Within HSE06, Au5Nb [Cmmm, orthorhombic] (remark: without LO-TO splitting) is found to have a highest zone-center phonon frequency of 167 cm⁻¹. InRhTi4 [P4/mmm, tetragonal] was studied in MACE-MPA-0 (machine-learned potential) (remark: without LO-TO splitting), where its highest zone-center phonon frequency equals 289 cm⁻¹. TaAgSe3 [Cmcm, orthorhombic] was studied in PBEsol (remark: without LO-TO splitting), where its highest zone-center phonon frequency equals 247 cm⁻¹. Sc2ZnAl3 [R-3m] (+1.5% biaxial strain in the (0001) plane, other dimensions held) was studied in PET-OMat-S (machine-learned potential) (remark: without LO-TO splitting), where its highest zone-center phonon frequency equals 409 cm⁻¹.